Computed values

According to DFT (LDA), orthorhombic Ti2AgAl3 (Cmmm) has a volume of 15.3 Å³ per atom. According to DFT-PBEsol, Sr2CaO3 (P-3m1) has a lowest optical phonon at the zone centre (negative if imaginary) of 99.19 cm⁻¹, a mean electronic relative permittivity of 3.895, a mean lattice thermal conductivity at 300 K of 6.938 W/(m K), a lattice thermal conductivity across the c axis at 300 K of 7.010 W/(m K), a lattice thermal conductivity along the c axis at 300 K of 6.795 W/(m K) and a mean lattice thermal conductivity at 300 K with a single isotope of each element of 6.962 W/(m K). According to DFT-HSE06, Al3BNP3 (Cm) (at 6 GPa) has a theoretical smallest direct gap of 0.953 eV. At the r2SCAN+D3(BJ)-ATM level, AgAlTe2 (R-3m) shows a static permittivity of 11.5. At the DFT-r2SCAN level, Ti2GaGe3 (Amm2) shows a longest distance from Ge to its first shell of neighbours of 3.222 Å. At the DFT-r2SCAN level, rhombohedral Cs2RbGaF6 (R-3) shows a birefringence (extraordinary less ordinary index) of 0.000. At the DFT-PBEsol level, cubic SrAg5 (F-43m) (under 1 GPa) (remark: without LO-TO splitting) shows a top optical phonon of 236 cm⁻¹. At the DFT-r2SCAN level, monoclinic Ba2Ag5LaSe5S (Cm) (+0.5% (010) biaxial strain) shows an energy relative to the unstrained cell of 0.342 meV/atom and a mean in-plane stress, positive in tension of 0.415 GPa. At the r2SCAN-L level, orthorhombic ordered Mg0.75Hg0.25O (Pmmm) shows a mean electron mass of 0.25 electron masses. At the DFT-PBEsol level, rhombohedral Zn2GaBiO6 (R3) shows a lowest optical phonon at the zone centre (negative if imaginary) of 106.6 cm⁻¹. According to HSEsol, CaRhN (P4/mmm) has a density of states within about 0.4 eV of the Fermi level of 0.292 states/eV per atom. According to optB86b-vdW, tetragonal Rb2ZnGeS4 (I-42m) has a volume of 24.8 Å³ per atom. At the DFT-HSE06 level, orthorhombic CsTlInNbTe4 (I222) shows a theoretical band gap of 1.79 eV. At the r2SCAN+D3(BJ) level, rhombohedral Ca2BiBr (R-3m) shows a theoretical band gap of 1.09 eV. At the PBEsol+D3(BJ) level, monoclinic ordered Cu2CdSi0.5Ge0.5S4 (Pm) (remark: doubtful: it includes the strain energy of another functional's geometry) shows an energy of mixing from Cu2CdSiS4 and Cu2CdGeS4 in the Pmn21 structure of 0.469 meV/atom. At the optPBE-vdW level, cubic CoIn (Pm-3m) shows a volume of 15.4 Å³ per atom.